Computed values

DFT-r2SCAN predicts that TiCu2Sn (P4/mmm) has a ρ_calc of 7.963 g/cm^3, an average nearest-neighbor distance of 2.787 angstrom, a lattice parameter along the a axis of 3.942 angstrom, a c-axis lattice parameter of 3.940 angstrom and a mean distance d_avg of the 12 nearest atoms from the Sn site of 2.787 angstrom.
r2SCAN+D3(BJ) predicts that monoclinic ordered In0.75Ga0.25Te0.5Se0.25S0.25 (Cm, #8) has a ρ_calc of 5.158 g/cm^3, an average nearest-neighbor distance of 2.596 angstrom, a lattice parameter along the a axis of 17.90 angstrom, a b-axis lattice constant of 4.061 angstrom, a c-axis lattice parameter of 7.022 angstrom and a ∠(a, c) of the conventional cell of 100.1 degrees.
DFT-HSE06 gives Na2B2ZrO6 (R-3m) a ρ_calc of 3.294 g/cm^3, an average nearest-neighbor distance of 1.666 angstrom, a lattice parameter along the a axis of 5.191 angstrom, a c-axis lattice parameter of 16.51 angstrom and a mean distance d_avg of the 9 nearest atoms from the Na site of 2.705 angstrom.
DFT-r2SCAN predicts that HfW4VN6 (P3m1) (remark: not the ground state; doubtful) has a ρ_calc of 14.39 g/cm^3, an average nearest-neighbor distance of 2.150 angstrom, a lattice parameter along the a axis of 2.884 angstrom, a c-axis lattice parameter of 16.81 angstrom and a mean distance d_avg of the 6 nearest atoms from the W site of 2.194 angstrom.
DFT-r2SCAN gives trigonal ordered HgS0.5Te0.5 (P3m1, #156) a ρ_calc of 7.588 g/cm^3, an average nearest-neighbor distance of 2.637 angstrom, a lattice parameter along the a axis of 4.417 angstrom, a c-axis lattice parameter of 7.264 angstrom and a mean distance d_avg of the 4 nearest atoms from the Hg site of 2.716 angstrom.
DFT-r2SCAN predicts that monoclinic AgAu2O2 (C2/m, #12) has a ρ_calc of 10.65 g/cm^3, an average nearest-neighbor distance of 2.022 angstrom, an average distance from Au to its 2 nearest neighbors of 2.002 angstrom and an average distance from Ag to its 2 nearest neighbors of 2.104 angstrom.
DFT-r2SCAN predicts that Cs2SI4Br2 (I4/mmm) has a ρ_calc of 4.413 g/cm^3, an average nearest-neighbor distance of 2.954 angstrom, a lattice parameter along the a axis of 7.964 angstrom, a c-axis lattice parameter of 11.45 angstrom and a mean nearest-neighbour (NN) separation for iodine of 2.753 angstrom.
DFT-r2SCAN predicts that cubic MoO4Sn (P2_13, #198) ((001) plane strained biaxially by +3%) has a ρ_calc of 4.473 g/cm^3, an average nearest-neighbor distance of 1.830 angstrom, a minimum first-shell distance around O of 1.742 angstrom, a longest O bond length in the first coordination shell of 1.780 angstrom and an εzz (z normal to the (001) plane) of -0.916 %.